| formula | symmetry | theory | formation energy from the elements [eV per atom] |
|---|---|---|---|
| Sc₄Ga₃AlN₈ | Cm | WC | -1.46 |